We ran r²SCAN on HSE06 geometries on the Cl(O)–Si(Zr) center in monoclinic zirconia (charge 0, spin 1/2, on the O site with 3 Zr at a mean 2.09 Å, about C1 symmetry, nucleus: Zr with 6 O at 2.11 to 2.30 Å and 1 Cl at 2.54 Å, with the most spin) (remark: hardly checked against measurements for such a metal; this charge is never the stable one; much of the isotropic part may be the PAW potential's error; the isotropic part is numerically unsure by about 3 MHz; the orbital term is left out, and may be large; the isotropic part lacks core polarization; in a test radical the isotropic part was over 25% off the all-electron value) and found that its isotropic component of the ⁹¹Zr hyperfine tensor is 42.9 MHz.